| Compound | Case | Functional | Result |
|---|---|---|---|
| homogeneous gas reaction in which CoCl₂ oxidatively adds CH₃CH₂I to afford Co(C₂H₅)Cl₂I | - | ωB97X-D3(BJ) | activation entropy at 298 K and 1 bar (from separated reactants, doublet path) -163.9 J/(mol K); zero-point contribution to the activation enthalpy (from separated reactants, doublet path) -0.8 kJ/mol |
| homogeneous gas reaction in which MoHF₅ and SiH₄ swap ligands to yield MoH₂F₄ and SiH₃F | - | ωB97X-D3(BJ) | activation entropy at 298 K and 1 bar (from separated reactants, singlet path) -144.3 J/(mol K); zero-point contribution to the activation enthalpy (from separated reactants, singlet path) 7.8 kJ/mol |
| the gas-phase abstraction Nb(N(CH3)2)5 + H → Nb(CH3NCH2)(N(CH3)2)4 + H2 | - | ωB97X-D3(BJ) | activation entropy at 298 K and 1 bar (from separated reactants, doublet path) -87.8 J/(mol K); zero-point contribution to the activation enthalpy (from separated reactants, doublet path) -5.7 kJ/mol |
| homogeneous gas reaction in which In(CH₃)₃ and BBr₃ swap ligands to yield In(CH₃)₂Br and BBr₂CH₃ | - | ωB97X-D3(BJ) | activation entropy at 298 K and 1 bar (from separated reactants, singlet path) -187.3 J/(mol K); zero-point contribution to the activation enthalpy (from separated reactants, singlet path) 5.3 kJ/mol |
| gas-phase proton-transfer reaction MoCl₂F₂ + HF → MoClF₃ + HCl | - | ωB97X-D3(BJ) | activation entropy at 298 K and 1 bar (from separated reactants, triplet path) -144.6 J/(mol K); zero-point contribution to the activation enthalpy (from separated reactants, triplet path) 5.4 kJ/mol |
| the gas-phase abstraction Cu(acac)2 + O → Cu(CH3C(O)CHC(CH2)O)(acac) + OH | acac: acetylacetonate | ωB97X-D3(BJ) | activation entropy at 298 K and 1 bar (from separated reactants, quartet path) -110.7 J/(mol K); zero-point contribution to the activation enthalpy (from separated reactants, quartet path) -15.8 kJ/mol |
| the gas-phase protolysis WO2Cl2 + (CH3)2NNH2 → WO2(CH3N(CH3)NH)Cl + HCl | - | ωB97X-D3(BJ) | activation entropy at 298 K and 1 bar (from separated reactants, singlet path) -186.5 J/(mol K); zero-point contribution to the activation enthalpy (from separated reactants, singlet path) -8.7 kJ/mol |
| homogeneous gas reaction in which SiBr₄ and Ga(CH₃)₃ swap ligands to yield SiBr₃CH₃ and Ga(CH₃)₂Br | - | ωB97X-D3(BJ) | activation entropy at 298 K and 1 bar (from separated reactants, singlet path) -186.4 J/(mol K); zero-point contribution to the activation enthalpy (from separated reactants, singlet path) 8.1 kJ/mol |
| the gas-phase oxidative addition Ru(dmbd)(CO)2 + HF → RuH(dmbd)F(CO)2 | dmbd: 2,3-dimethylbutadiene | ωB97X-D3(BJ) | activation entropy at 298 K and 1 bar (from separated reactants, singlet path) -145.4 J/(mol K); zero-point contribution to the activation enthalpy (from separated reactants, singlet path) -2.0 kJ/mol |
| gas-phase abstraction from Ga(C₂H₅)₃ by CH₃ to form Ga(C₂H₄)(C₂H₅)₂ and CH₄ | - | ωB97X-D3(BJ) | activation entropy at 298 K and 1 bar (from separated reactants, doublet path) -137.1 J/(mol K); zero-point contribution to the activation enthalpy (from separated reactants, doublet path) -1.5 kJ/mol |
| gas-phase proton-transfer reaction IrCl₃ + H₂O₂ → Ir(OOH)Cl₂ + HCl | - | ωB97X-D3(BJ) | activation entropy at 298 K and 1 bar (from separated reactants, triplet path) -167.6 J/(mol K); zero-point contribution to the activation enthalpy (from separated reactants, triplet path) -8.0 kJ/mol |